Calculated properties

With G0W0 from r2SCAN, we obtain for Na3PO2S2 (trisodium dithiophosphate) [#8] (start: r²SCAN) a minimum direct G0W0 band gap (r2SCAN starting point) of 6.58 eV and an E_g,dir − E_g (G0W0 on r2SCAN) of 0.59 eV. With r2SCAN+rVV10, we obtain for K2SnI4 [C2/m] a V/N of 47 Å^3/atom. Calculations on Lu5PtTe4 [#87] with r2SCAN+rVV10, from the optical spectrum yield an intraband plasma energy ħω_p of 1.91 eV. With r2SCAN+rVV10, we obtain for BeScBr [#164] a crystallographic density D_x of 3.72 g cm⁻³, a cohesive energy of 4.15 eV per atom and a N(E_F) of 0.568 per eV per atom.